Crystal & Symmetry & Method & Remark & Result \\
\hline
rhombohedral perovskite BiAlO3 & - & r²SCAN & - & average volume per atom 11 Å^3/atom \\
LaScSb & I4/mmm & r2SCAN+rVV10 & - & heat of formation -1.0 eV/atom \\
NiCrVO5 & C2/c & r²SCAN & - & magnetization M 0.0 Bohr magnetons per atom \\
Li9Fe6V(PO4)8 & Pm & HSE & the magnetic order is undecided & largest site-resolved magnetic moment 3.46 Bohr magnetons; spontaneous magnetization 0.04 T; energy advantage of parallel spin alignment over the best alternative arrangement -11 meV per magnetic atom \\
AgCu2Se2 & P-4m2 & r2SCAN+rVV10 & - & average volume per atom 20 Å^3/atom \\
BaSbF5 & Pbcm & G0W0 with the Bethe-Salpeter equation (from r2SCAN) & - & lowest direct exciton energy (G0W0+BSE) 7.00 eV; calculated exciton binding energy included in the optical gap 1.21 eV \\
LaGaO3 & P4/mbm & r²SCAN & - & heat of formation -2.9 eV/atom \\
Ti2Co3RhIn2 & P4/nmm & r²SCAN & - & G 84 GPa; elastic modulus 214 GPa \\